Calculated properties

## Ba2AuO2I (space group R-3m), (11-20) surface plane, 8.7-Å-thick slab
GGA-PBEsol results
VBM depth below vacuum: 3.71 eV

## wurtzite LiBr (space group P63mc), (10-10) surface plane, 14.3-Å-thick slab
r²SCAN+rVV10 results
VBM depth below vacuum: 7.42 eV

## RuInO4 (space group P2/c), (010) surface, 11.4 Å film
r²SCAN results
remark: not the ground state
VBM depth below vacuum: 5.81 eV

## SrSiO3 (space group Pna21), (0 1 0) surface plane, 11.3-Å-thick slab
HLE17 results
VBM depth below vacuum: 6.88 eV

## ordered In0.5Ga0.5Te (space group P-3m1), sheet, 1L nanosheet
rVV10 results
remark: doubtful
VBM depth below vacuum: 5.53 eV

## Mg3H4Si2O9 (space group P31m), sheet, 2 layers
HSE12 results
remark: doubtful
VBM depth below vacuum: 1.83 eV

## BaZnOS (space group Pca21), (1 0 0) surface plane, 12.5-Å-thick slab
HSE results
VBM depth below vacuum: 4.88 eV

## SrSeO4 (space group Cmcm), (0 0 1) surface plane, 11.3-Å-thick slab
r²SCAN+D3(BJ)-ATM results
VBM depth below vacuum: 7.57 eV

## InVO4-V, (0 0 1) surface plane, 4.9-Å-thick slab
r²SCAN results
VBM depth below vacuum: 8.40 eV

## MgZnO2 (space group Pna21), (100) surface, 11.3 Å film
r²SCAN results
VBM depth below vacuum: 5.70 eV

## YBr3 (space group R-3), sheet, number of layers: 3
HSE06+D3(BJ) results
VBM depth below vacuum: 8.25 eV

## Ba2Se3 (space group P-1), (010) surface, 19.6 Å film
GGA-PBEsol results
VBM depth below vacuum: 3.50 eV

## SrHOBr (space group C2/m), (010) surface, 4.2 Å film
r²SCAN+D3(BJ) results
VBM depth below vacuum: 6.38 eV

## In2AlN3 (space group I-4m2), (1 0 0) surface plane, 8.4-Å-thick slab
DFT-LDA results
VBM depth below vacuum: 5.42 eV

## Sc2S3 (space group C2/c), (010) surface, 5.4 Å film
N12 results
VBM depth below vacuum: 5.48 eV

## Ga3BN3P (space group P3m1), (11-20) surface, 4.8 Å film
r²SCAN results
VBM depth below vacuum: 5.53 eV